Simulation summary

- CdAlSiAs3 (P2_1): DFT (r2SCAN) E_f -0.33 eV/atom
- KInTe2 (I4/mcm): r2SCAN+rVV10 B0 22 GPa
- Lu3Ga2Al3O12 (Ia-3d), (110) surface: DFT (r2SCAN) surface energy per unit area 2.13 J/m²
- orthorhombic perovskite YGaO3: DFT (r2SCAN) B0 201 GPa
- AgWO3 (Pm-3m): r2SCAN, from the optical spectrum Drude plasma frequency 5.10 eV
- CsSnSb (P6_3mc), temperature: 600, bands: hse06, carriers: holes, doping: 19: strained cells' levels (r2SCAN, without spin-orbit coupling) deformation potential E_def of the valence band 1.3 eV
- Ba6HfTe4S6 (0001) (P-3): r2SCAN+rVV10 surface energy per unit area 0.43 J/m²
- BaCu2GeTe4 (P3_121), temperature: 300: Boltzmann equation in r2SCAN+rVV10 direction-averaged lattice contribution to the thermal conductivity at 300 K from Boltzmann transport theory at the r2SCAN level 1.04 W/(m·K), r2SCAN BTE phonon thermal conductivity κph in the direction of poorest heat conduction at 300 K 1.03 W/(m·K), ratio of largest to smallest principal lattice thermal conductivity at 300 K from the phonon Boltzmann equation at the r²SCAN level 1.02, mean phonon Γ/ω at 300 K (r2SCAN BTE) 2.85 %, relative coherence contribution to the lattice thermal conductivity at 300 K (BTE, r2SCAN) 16.13 %
- YAuC (C2/m): DFT (r2SCAN) crystallographic density Dx 8.68 g/cm³, E_hull (compound itself excluded from the hull) 146 meV per atom, cohesive energy (E_coh) 5.57 eV/atom, DOS(EF) 0.33 per eV per atom
- RhPdIn2 (P4/mmm): r2SCAN+rVV10 B0 159 GPa
- LaCu2Al3 (P6/mmm): DFT (r2SCAN) B0 99 GPa
- magnesium thioaluminate (R-3m): rev-vdW-DF2 E_f -1.26 eV/atom
- 1T-titanium(IV) telluride (P-3m1), spin-orbit: if heavy: Eliashberg theory (on r2SCAN's linear response, with PBEsol's spin-orbit correction) r2SCAN superconducting transition temperature from isotropic Eliashberg theory including any spin-orbit correction 0.0 K, Tc (anisotropic Eliashberg, r2SCAN, any SOC correction included) 0.0 K, λep (r2SCAN, with any SOC correction) 0.30, α²F-weighted log-average phonon energy from r2SCAN, including any correction for SOC 14.0 meV, Sommerfeld coefficient γ (r2SCAN, SOC-corrected where applicable) 3.68 mJ/(mol K²), λ × mean-squared phonon energy from r2SCAN (SOC correction included, if any) 79 meV²
- Pb4Sn2Ta2O13 (C2221): DFT (r2SCAN) E_f -2.13 eV/atom
- MgCdIn2 (I4/mmm): r2SCAN+rVV10 magnetization M 0.00 Bohr magnetons per atom
- BaRu2Ge2 (I4/mmm), spin-orbit: if heavy: r2SCAN with the coupling to phonons Sommerfeld coefficient γ (r2SCAN, SOC-corrected where applicable) 5.23 mJ/(mol K²)
- Zr5Al3C7 (P3m1): DFT (r2SCAN) atomic volume 12.5 Å³/atom
- Tl2AgBrCl2 (Cmmm): DFT (r2SCAN) E_f -0.92 eV/atom
- SrTa4O11 (P6322): DFT (r2SCAN) crystallographic density Dx 7.81 g/cm³, E_hull (compound itself excluded from the hull) -15 meV per atom, cohesive energy (E_coh) 7.28 eV/atom
- CsReO4 (Cmc21): PBE0 ε_inf 2.33, minimum optical phonon frequency at q = 0 -4 cm-1, frequency of the highest optical mode at the Γ point (LO–TO splitting included) 1032 cm-1
- ordered SrZr0.5Ti0.5B2O6 (R-3): DFT (r2SCAN) atomic volume 11.8 Å³/atom
- ordered Na0.5Li0.5Zn2InTe4 (P-4): hybrid DFT (HSE06) atomic volume 32.0 Å³/atom
- TiBr2 (P63/mmc): optB86b-vdW atomic volume 22.6 Å³/atom
- Y2ZrN3 (C2/m): DFT (r2SCAN) smallest principal plasma frequency ħω_p 5.11 eV, intermediate-to-maximum principal plasma frequency ratio 0.98, solar-weighted absorptance of a planar surface 42 %, T_vis (daylight, 200 nm thick film) 37 %, negative of the ratio of the real to the imaginary part of the permittivity at 555 nm 0.00, optical reflectivity at a wavelength of 555 nm 3 %